First-principles data

Q: What does HSE06 hybrid DFT give for the (110) half-Heusler ScPdSb surface (F-43m) (film 11.1 angstroms in thickness)?
A: The ionization energy is 3.95 eV.

In the lab, bulk PbTe (rocksalt, Fm-3m) shows a smallest direct gap of 0.32 eV (300 K).
Q: What does SCAN give for the (001) rock-salt lead telluride surface (film 16.1 angstroms in thickness)?
A: The theoretical minimum direct band gap is 0.905 eV.